Computed values

Q: What does PET-OMat-S (machine-learned potential) give for Co3Ni2Si10 (Immm, No. 71) (shear strain of +1.2% between the [001] and [100] directions)?
A: The elastic strain energy is 0.220 meV atom⁻¹ and the shearing stress (τ) is 0.447 GPa.